formula & symmetry & case & functional & remark & result \\
\hline
francium lithium tungsten oxide (FrLiWO4) & I-4, #82 & cadmium-for-lithium substitution (Cd_Li), 1 of 4 replaced & r²SCAN & - & total spin magnetic moment of the cell 1 Bohr magnetons; largest local spin magnetic moment μ_spin 0.274 Bohr magnetons \\
tetragonal calcium wolframate & - & yttrium-for-calcium substitution (Y_Ca), x_Y = 25% & rSCAN & - & total spin magnetic moment of the cell 1 Bohr magnetons; largest local spin magnetic moment μ_spin 0.353 Bohr magnetons \\
Ac2FeN3 & Immm & Ru substituting for Fe, 1 in 6 & r2SCAN+rVV10 & - & total spin magnetic moment of the cell 2 Bohr magnetons; largest local spin magnetic moment μ_spin 2.467 Bohr magnetons \\
bromide of Millon's base & P63/mmc, #194 & tellurium-for-bromine substitution (Te_Br) (6-fold site), 1 of 8 replaced & r2SCAN+rVV10 & - & total spin magnetic moment of the cell 1 Bohr magnetons; largest local spin magnetic moment μ_spin 0.586 Bohr magnetons \\
rock-salt SnTe & Fm-3m & Zr substituting for Sn, 1 in 16 & r2SCAN+rVV10 & doubtful: the moment doesn't fit the electron count, so bands are partly filled on this k-mesh & total spin magnetic moment of the cell 1.303 Bohr magnetons; largest local spin magnetic moment μ_spin 0.755 Bohr magnetons \\
cubic double perovskite Cs2KInCl6 & - & cadmium-for-indium substitution (Cd_In), 1 of 4 replaced & GGA-PBEsol & doubtful & total spin magnetic moment of the cell 0.257 Bohr magnetons; largest local spin magnetic moment μ_spin 0.031 Bohr magnetons \\
CdBiS2Cl & C2/m, #12 & tellurium-for-chlorine substitution (Te_Cl), 1 of 6 replaced & PBEsol+D3(BJ) & - & total spin magnetic moment of the cell 1 Bohr magnetons; largest local spin magnetic moment μ_spin 0.772 Bohr magnetons \\
hafnium zirconium platinum selenide (HfZr2PtSe8) & P2/m, #10 & arsenic-for-selenium substitution (As_Se) (next to 2 Pt and 1 Zr), 1 of 16 replaced & rev-vdW-DF2 & doubtful & total spin magnetic moment of the cell 0.162 Bohr magnetons; largest local spin magnetic moment μ_spin 0.029 Bohr magnetons \\
clinohedrite (CaH2ZnSiO5) & - & neutral silicon vacancy (V_Si), periodic cell with 40 atoms & r²SCAN & - & total spin magnetic moment of the cell 2 Bohr magnetons; largest local spin magnetic moment μ_spin 0.716 Bohr magnetons \\
ZnGa2Se4 & P-42m & Bi substituting for Se, 1 in 16 & r²SCAN & - & total spin magnetic moment of the cell 1 Bohr magnetons; largest local spin magnetic moment μ_spin 0.283 Bohr magnetons \\
strontium lanthanum cobalt hydride (SrLaCoH6) & F-43m, #216 & neutral lanthanum vacancy (V_La), periodic cell with 36 atoms & rev-vdW-DF2 & doubtful & total spin magnetic moment of the cell 0.001 Bohr magnetons \\
ordered Cd0.375Zn0.625S0.625Se0.375 & Cm, #8 & neutral zinc vacancy (V_Zn) (site 4 of 5), periodic cell with 32 atoms & r2SCAN+D3(BJ)-ATM & doubtful & total spin magnetic moment of the cell 0.222 Bohr magnetons; largest local spin magnetic moment μ_spin 0.102 Bohr magnetons \\